monoclinic ZrO$_{2}$, selenium at the oxygen position, O sublattice position coordinated by 4 Zr atoms, mean separation 2.21 Å, total spin magnetization 1 μB (charge state +5), 0 μB (charge state +4) by r²SCAN (remark: it has rearranged away from the named sites; one charge is never the lowest (negative U); an unsure charge correction; one charge would lose its carrier to a band; the host also self-traps holes; such energies were too low in their lab check) => vertical photoionization energy (hole release from charge +5) 0.46 eV